According to DFT (r2SCAN), C1 N1 Nb2 (P4/mmm) (remark: doubtful: the cell and its end members may not have kept one structure) has an enthalpy of mixing ΔH_mix from the Fm-3m end members NbC and NbN of -9.247 meV per atom.
According to DFT (r2SCAN), C1 N3 Nb4 (Pm-3m) (remark: doubtful: the cell and its end members may not have kept one structure) has an enthalpy of mixing ΔH_mix from the Fm-3m end members NbC and NbN of -2.959 meV per atom.
At the WC level, C3 N1 Nb4 (Pm-3m) (remark: doubtful: it includes the strain energy of another functional's geometry) shows an enthalpy of mixing ΔH_mix from the Fm-3m end members NbC and NbN of -16.40 meV per atom.